DFT results

Crystal; Symmetry; Method; Result
NaEuP4O12; P2_1/c; r2SCAN; effective mass of electrons at an angle of 27° to the normal of the (100) plane 40 mₑ
RbZnI3 (rubidium zinc iodide); Cmc2_1; r2SCAN+rVV10 shifted to the HSE06 gap; "direct absorption onset at α = 1 μm⁻¹ 4.12 eV; computed absorption onset relative to the band gap 0.06 eV; direct absorption onset at α = 10 μm⁻¹ 4.47 eV; direct optical absorption coefficient α at λ = 589 nm 0.00 per μm; η_max of an ideal 0.5 μm thick solar cell (direct transitions only) 0.0 %"
Na2BrF8; C2/m; r2SCAN shifted to the HSE06 gap; "direct absorption onset at α = 1 μm⁻¹ 4.00 eV; computed absorption onset relative to the band gap 0.38 eV; direct absorption onset at α = 10 μm⁻¹ 4.76 eV; direct optical absorption coefficient α at λ = 589 nm 0.00 per μm; η_max of an ideal 0.5 μm thick solar cell (direct transitions only) 0.2 %"
Sc6BiAs2P3; C2/m; r2SCAN; "CIELAB lightness L* 69; a* 2; yellowness (b*) -1; CIE 1976 a,b chroma 2"
SrCaPtAg; F-43m; r2SCAN; "ωp 4.97 eV; vF,rms 6.34 ×10⁵ m/s; bulk resistivity × electron mean free path 14.1 ×10⁻¹⁶ Ω m²"
HfGa2 intermetallic; I4_1/amd; r2SCAN; average interband ε₂ between 800 and 2500 nm 37
CaS2O3·6H2O; P-1; r2SCAN+rVV10; compression modulus 34 GPa
Rb2GeCl4F2; C2/m; r2SCAN+rVV10; splitting of the top two valence bands 0.47 eV
V2RhPd intermetallic; P4/mmm; r2SCAN; formation energy -0.30 eV/atom
Ti2FeGa3; P63/mmc; r2SCAN; formation energy -0.37 eV/atom
YbBO2(OH); P2_1/c; r2SCAN; "ωp 0.52 eV; vF,rms 1.29 ×10⁵ m/s; bulk resistivity × electron mean free path 452 ×10⁻¹⁶ Ω m²; minimum plasma frequency 0.49 eV; plasma frequency along the direction where it is highest 0.57 eV; figure of merit ρλ along the optimal transport axis 357 ×10⁻¹⁶ Ω m²"
GeNb(PO4)3; R3c; r2SCAN; "magnitude of the Nb quadrupole coupling constant 35.8 MHz; maximum niobium nuclear quadrupole resonance (NQR) frequency 5.96 MHz; principal component of the electric field gradient at the phosphorus site -1.78 ×10²¹ V/m²; P quadrupolar asymmetry parameter ηQ 0.33"
PdZn2 intermetallic; C2/c; r2SCAN; "principal component of the electric field gradient at the palladium site 1.20 ×10²¹ V/m²; Pd quadrupolar asymmetry parameter ηQ 0.38; magnitude of the Pd quadrupole coupling constant 19.1 MHz; maximum palladium nuclear quadrupole resonance (NQR) frequency 5.57 MHz; principal component of the electric field gradient at the zinc site 3.65 ×10²¹ V/m²; Zn quadrupolar asymmetry parameter ηQ 0.96"
Gd3ReO8; P21/c; r2SCAN; "computed Eg (direct) 2.14 eV; computed Eg (with SOC) 2.03 eV"
Ag2AuAsTe4; P2/m; r2SCAN+rVV10; "width of the hyperbolic frequency range 0.00 eV; average interband ε₂ between 800 and 2500 nm 45"
Y2Pt4SnGe3; P-4m2; r2SCAN; "width of the hyperbolic frequency range 0.00 eV; average interband ε₂ between 800 and 2500 nm 21"